Formula	Space group	Functional	Remark	Theoretical E_g [eV]
Fe2CrTi3(PO4)6	P1	r2SCAN+U	-	0.7
C21H15BrO	Cc	hybrid DFT (HSE06)	-	2.9
C₁₂H₈O₄N₂	P1̄, no. 2	hybrid DFT (HSE06)	-	3.4
gallium molybdenum fluoride (GaMoF₆)	R3̄, no. 148	hybrid DFT (HSE06)	-	4.3
Cu₃ReBr₂F₆	C2/m, no. 12	hybrid DFT (HSE06)	-	0.2
cesium lithium rhodium fluoride (Cs₂LiRh₃F₁₂)	R3̄m, no. 166	hybrid DFT (HSE06)	-	3.5
Sr2AcSbO6	P21/c	hybrid DFT (HSE06)	-	5.0
TiRuRh₂ intermetallic	P4/mmm, no. 123	hybrid DFT (HSE06)	-	0.0
lanthanum iridium germanide (La₂Ir₂Ge)	C2/c, no. 15	hybrid DFT (HSE06)	-	0.0
cesium sodium cobalt chloride (CsNaCoCl₄)	P2₁/m, no. 11	hybrid DFT (HSE06)	-	4.7
NdBr2Cl	Cmcm	r2SCAN+rVV10	4f levels left out	3.4
Co14RhIr	P4/mmm	DFT (r2SCAN)	-	0.0
RuBrCl6	C2/c	r2SCAN+rVV10	-	0.8
GdHBrCl	P3̄m1, no. 164	hybrid DFT (HSE06)	-	4.9
Li₂BaGeSe₃S	Cm, no. 8	hybrid DFT (HSE06)	-	2.5
hilgardite-type Eu₂B₅O₉Br	-	DFT (r2SCAN)	-	1.2